{"compound": "an isolated pair of neutral Sc and Mo atoms", "system": "lowest electronic state found, head-on collision, by centre-of-mass energy", "method": "scalar-relativistic ωB97M-V", "remark": "not checked against measurements", "turning-point distance for a collision energy of 1 eV [angstrom]": 1.725, "turning-point distance for a collision energy of 3 eV [angstrom]": 1.629, "turning-point distance for a collision energy of 10 eV [angstrom]": 1.459, "turning-point distance for a collision energy of 30 eV [angstrom]": 1.267, "turning-point distance for a collision energy of 100 eV [angstrom]": 1.023, "turning-point distance for a collision energy of 300 eV [angstrom]": 0.804}
{"compound": "isolated neutral Ca–Ni atom pair", "system": "lowest-energy state found, zero impact parameter, as a function of c.m. collision energy", "method": "scalar-relativistic MP2", "remark": "not checked against measurements", "turning-point distance for a collision energy of 100 eV [angstrom]": 0.901, "turning-point distance for a collision energy of 300 eV [angstrom]": 0.697, "turning-point distance for a collision energy of 1000 eV [angstrom]": 0.508, "turning-point distance for a collision energy of 3000 eV [angstrom]": 0.3396}
{"compound": "isolated neutral Al–Tc atom pair", "system": "lowest-energy state found, zero impact parameter, as a function of c.m. collision energy", "method": "scalar-relativistic PBE0", "remark": "not checked against measurements", "turning-point distance for a collision energy of 1 eV [angstrom]": 1.779, "turning-point distance for a collision energy of 3 eV [angstrom]": 1.681, "turning-point distance for a collision energy of 10 eV [angstrom]": 1.492, "turning-point distance for a collision energy of 30 eV [angstrom]": 1.262, "turning-point distance for a collision energy of 100 eV [angstrom]": 0.995, "turning-point distance for a collision energy of 300 eV [angstrom]": 0.746}
{"compound": "isolated neutral C–W atom pair", "system": "lowest-energy state found, zero impact parameter, as a function of c.m. collision energy", "method": "scalar-relativistic r²SCAN", "remark": "not checked against measurements; lacks spin-orbit coupling, which matters here", "turning-point distance for a collision energy of 1 eV [angstrom]": 1.332, "turning-point distance for a collision energy of 3 eV [angstrom]": 1.292, "turning-point distance for a collision energy of 10 eV [angstrom]": 1.194, "turning-point distance for a collision energy of 30 eV [angstrom]": 1.043, "turning-point distance for a collision energy of 100 eV [angstrom]": 0.837}